First-principles data

transition-state theory on rev-vdW-DF2//r²SCAN+rVV10 run on Si(100)-(2×1):F with one F per dimer atom, etch step (*Si)2(*SiF)SiF + MeOH(g) → (*Si)2(*SiF)Si(OCH3) + HF(g) (MeOH replacing F), 1.18 nm² cell (remark: r2SCAN+rVV10 missed its lab check on barriers) finished: log10 of the rate of crossing the barrier in s⁻¹ (from the gas at 1 Torr, per free site, 25 °C) = -2.2, log10 of the rate of crossing the barrier in s⁻¹ (from the gas at 1 Torr, per free site, 250 °C) = -0.6, log10 of the rate of crossing the barrier in s⁻¹ (from the gas at 1 Torr, per free site, 600 °C) = 0.4, log10 of the rate constant of crossing the barrier in s⁻¹ (from the adsorbed state, 25 °C) = 1.2, log10 of the rate constant of crossing the barrier in s⁻¹ (from the adsorbed state, 250 °C) = 6.0, log10 of the rate constant of crossing the barrier in s⁻¹ (from the adsorbed state, 600 °C) = 8.5
transition-state theory on HSE06-D3(BJ)//r²SCAN+rVV10 with a CCSD(T) cluster correction run on H-covered Si(001)-2×1, reaction GeCl2(g) + H* → GeHCl2* (insertion in a surface bond) at a surface Ge atom next to Si, 2.36 nm² cell (remark: not checked against measurements) finished: log10 of the rate of crossing the barrier in s⁻¹ (from the gas at 1 Torr, per free site, 400 °C) = -4.2, log10 of the rate of crossing the barrier in s⁻¹ (from the gas at 1 Torr, per free site, 600 °C) = -2.9, log10 of the rate of crossing the barrier in s⁻¹ (from the gas at 1 Torr, per free site, 800 °C) = -2.0, log10 of the rate of crossing the barrier in s⁻¹ (from the gas at 1 Torr, per free site, 1000 °C) = -1.4, log10 of the rate constant of crossing the barrier in s⁻¹ (from the adsorbed state, 400 °C) = 3.1, log10 of the rate constant of crossing the barrier in s⁻¹ (from the adsorbed state, 600 °C) = 5.2
transition-state theory on RPBE//r²SCAN+rVV10 run on silanol-terminated SiO₂(101) in the α-cristobalite structure, αOH = 4.9 OH/nm² (single silanols only), reaction O-AlCl2* + H2O → O-AlCl(OH)* + HCl (co-reactant's ligand exchange; following O-H* + AlCl3 → O-AlCl2* + HCl; the grafted Al is bonded to one O and one OH of the surface), 1.63 nm² cell (remark: r2SCAN+rVV10 missed its lab check on barriers; a higher saddle may lie on the way; the products lie above the transition state) finished: log10 of the rate of crossing the barrier in s⁻¹ (from the gas at 1 Torr, per free site, 200 °C) = -5.8, log10 of the rate of crossing the barrier in s⁻¹ (from the gas at 1 Torr, per free site, 300 °C) = -4.5, log10 of the rate of crossing the barrier in s⁻¹ (from the gas at 1 Torr, per free site, 400 °C) = -3.6, log10 of the rate constant of crossing the barrier in s⁻¹ (from the adsorbed state, 100 °C) = -4.5, log10 of the rate constant of crossing the barrier in s⁻¹ (from the adsorbed state, 200 °C) = -0.9, log10 of the rate constant of crossing the barrier in s⁻¹ (from the adsorbed state, 300 °C) = 1.5